compound & space group & observed & functional & result \\
\hline
O₂Ti & Pbcn & O2Ti (phase not stated): cohesive energy = 435 kcal/mol; O2Ti (rutile, P42/mnm): density = 4.25 g/cm³ (from X-ray cell) & r²SCAN & ρ 4.28 g/cc; atomisation energy per atom 6.77 eV per atom \\
Li2MnF6 & Im-3 & - & r²SCAN & ρ 0.91 g/cc; energy relative to competing phases 176 meV atom⁻¹; atomisation energy per atom 4.08 eV per atom \\